amorphous multicomponent oxide with In, Ga and Zn cations in a mole ratio of 1:2:1, Ga atom (with a share of the trapped electrons; neighbours O at 1.84, 1.91 and 1.97 Å; nearest metal In at 2.55 Å; 2.6 Å from the defect) at an O vacancy holding one H (charge -1; as H on metal; the missing O was bonded to 1 In, 1 Ga and 1 Zn; nearest metals In at 2.0 Å, Zn at 2.1 Å, Ga at 2.6 Å, Ga at 3.2 Å and Zn at 3.5 Å) by r2SCAN (remark: not checked against measurements; a learned potential made the glass; metals trap two of the electrons, and in HSE06 such forms are almost never as stable as charge +1; includes a lasting rearrangement of the glass; without the cell's charged background, about 0.2 eV higher per unit of positive charge; with the core hole its sign may differ) → ΔEB(Ga 1s, initial state) with respect to the pristine-film Ga average 0.03 eV, defect-induced initial-state shift in the Ga 1s binding energy of the same atom 0.46 eV
gaseous HfCl2(OtBu)⁻, singlet, anion of: (tert-butoxo)dichlorohafnium by ωB97X-D3(BJ) → centre-to-ligand Hf–Cl distance 2.406 Å, d(Hf–O) 1.919 Å, Cl–Hf–Cl angle 129 °, Cl–Hf–O valence angle 115 °
Mo(NH3)F6 bound to the (001) face of β-Mo2N terminated by both molybdenum and nitrogen by r2SCAN+rVV10//rev-vdW-DF2 (remark: the same calculation in rev-vdW-DF2 missed its lab check; may include the slab's own magnetism) → formation energy (reference phases: Mo(s), HF(g), NH3(g), H2(g)) -8.03 eV
MoSi2 (space group I4/mmm), free-standing 0.68 nm thick (110) film, 3 atomic layers, with 5.6 O atoms/nm² adsorbed in an ordered layer on the top face by PBEsol on rescaled r2SCAN geometries (remark: not checked against measurements) → surface binding energy per adsorbed O atom with respect to ½ O2 (negative if favourable, not ZPE-corrected) -3.25 eV
3C-SiC (space group F-43m), Y on the Si site by r2SCAN (remark: the spin is unsure) → unpaired-spin count for q = +1 2, unpaired-spin count for q = 0 1, unpaired-spin count for q = -1 0.0, Y local moment for q = 0 (PAW sphere) 0.19 μB
aqueous reaction in which H2O2 combined with HCl oxidizes the silicon–silicon bond of Si(OH)3-SiH3 (a molecular model of silicon), 3 extra waters included explicitly, relative to the preassociated etchant at 1 M, multistep oxidation path by LC-ωPBE-D3(BJ)/SMD//B3LYP-D4 (remark: this method missed its lab check) → Gibbs free energy of the reactant complex relative to the separated reactants at 25 °C 7.2 kJ/mol, first transition-state free energy referenced to the reactants at infinite separation (silicon–oxygen bond formation, 25 °C) 59.8 kJ/mol, Gibbs energy change from the separated reactants to the first intermediate (adduct) at 25 °C 51.0 kJ/mol, G(TS2) − G(separated reactants) for H transfer at 25 °C 51.7 kJ/mol, ΔG(separated reactants → adduct Int2) at 25 °C 55.1 kJ/mol, Gibbs energy of the third transition state relative to the separated reactants (Si-O forms, Si-Si breaks, O-O breaks and H transfer, 25 °C) 107.0 kJ/mol
alpha-quartz SiO2 (space group P3221), interstitial H atom, total spin moment of 0 μB in the +1 charge state and 1 μB in the 0 charge state by DD-r2SCAN (remark: one charge is never the lowest (negative U); one vibration describes it poorly; such values missed their lab check) → mean number of phonons emitted (Huang–Rhys factor) on relaxing in charge state +1 from the charge 0 geometry 63, effective phonon energy ħΩ in charge state +1, along the +1/0 configuration coordinate 91 meV, effective phonon energy ħΩ in charge state 0, along the +1/0 configuration coordinate 35 meV
the gas-phase dissociative ionization e⁻ + TeCl(OiPr) → TeCl⁺ + OiPr + 2 e⁻ by ωB97M-V//ωB97X-D3(BJ) (remark: not checked against measurements) → thermodynamic threshold energy at 0 K 11.13 eV
amorphous InGaZnO4 quenched at 270 K/ps, O atom (bonded to 2 In, 1 Ga and 1 Zn; 2.80 Å from the defect) at interstitial H (charge -1; as H on metal; nearest metals Zn at 1.6 Å, In at 1.9 Å, Zn at 2.9 Å, In at 3.1 Å and Ga at 3.2 Å) by r2SCAN (remark: such values missed their lab check; a learned potential made the glass; usually not the lowest form at this charge) → C_Q(¹⁷O) -2.57 MHz, η (EFG) 0.69
Al7GaN8 (space group Cm), O on the N site, ordered alloy, 4b site with 3 Al and 1 Ga nearest neighbors at an average distance of 1.90 Å, chemical potentials set to those of the pure elements by r2SCAN with HSE06 band edges (remark: a lower state may be missing; not checked against measurements) → formation energy (EF = Eg/2) -2.29 eV, defect charge state q (EF at midgap) 1 e
reaction Ir(EtCp)(cod)* → Ir(cod)* + (EtCp)* on Ir(111) precovered with 5.0 O per nm², 1.61 nm² cell, cod: 1,5-cyclooctadiene by RPBE//rev-vdW-DF2 (remark: the saddle is mainly another motion than the bond's breaking; the clean surface's value is doubtful) → ΔΔE_TS (covered − clean, each vs. gas phase) 0.15 eV
non-crystalline HfSiO4, reaction Si-O + H2O → Si-OH + H-O of one molecule with one Si-O bond, attack on Si with 4 O ligands, at one bond of length 1.65 Å selected for a low TS, leaving O attached to 1 Si and 2 Hf at 102° and 127° relative to the bond by PBE0-D3(BJ) on r2SCAN+rVV10 geometries (remark: barely checked against measurements; a learned potential made the glass; other bonds change too; probably about 0.2 eV too low, to judge by coupled cluster on molecules; the search is unsure in glasses with a metal; the highest of 2 saddles; the attacked bond doesn't fully break; a higher saddle may lie on the way) → E(TS) − E(free molecule) − E(empty glass) -0.24 eV